[LDA on r²SCAN+rVV10 geometries] freestanding (100)-oriented antipolar Pbca HfO₂ thin film with a thickness of 6 cation layers, indexed on a 10.0 × 5.2 × 5.0 Å cell, with 1 H2O taken up on each face per 26 Å² cell (remark: not checked against measurements): energy relative to the bulk monoclinic (P21/c) phase and free H2O at 0 K = 236.2 meV per cation, energy of the crystal that it was cut from relative to the bulk monoclinic (P21/c) phase = 28.9 meV per cation
[PBEsol on r²SCAN+rVV10 geometries] free-standing (010) slab of monoclinic (P21/c) ZrO₂ with 6 cation layers, with 4 H2O taken up on each face per 27 Å² cell (remark: not checked against measurements): energy relative to the bulk monoclinic (P21/c) phase and free H2O at 0 K = -305.7 meV per cation
[r²SCAN+rVV10] T-phase (P42/nmc) Hf₀.₅Zr₀.₅O₂ (112) film with 8 layers of metal ions and vacuum on both sides, indexed on a 3.6 × 3.6 × 5.2 Å cell, Hf and Zr in alternate planes, with 2 H2O taken up on each face per 37 Å² cell (remark: not checked against measurements; it may have no barrier to the lower form; only metastable): energy relative to the bulk monoclinic (P21/c) phase and free H2O at 0 K = 193.1 meV per cation, energy above the lowest structure found for this film = 94 meV per cation